Computed values

α-Al₂O₃ (R3̄c), chromium-for-aluminum substitution, charge +1, spin 1, about C1 symmetry, nucleus: Al with 6 O at 1.85 to 1.96 Å, 3.27 Å from the atom with the most spin by PBEsol on HSE06 geometries (remark: the isotropic part lacks core polarization) => ²⁷Al isotropic hyperfine coupling constant 6.70 MHz, ²⁷Al anisotropic hyperfine constant b (A∥ = a + 2b) 0.93 MHz
w-AlN, vacant nitrogen site neighboring a zirconium-for-aluminum substitution, charge -1, spin 1/2, about Cs symmetry, nucleus: Al with 3 N at 1.91 to 1.95 Å, 2.75 Å from the atom with the most spin by HSE06 (remark: the isotropic part lacks core polarization) => ²⁷Al isotropic hyperfine coupling constant -46.6 MHz, ²⁷Al anisotropic hyperfine constant b (A∥ = a + 2b) -2.56 MHz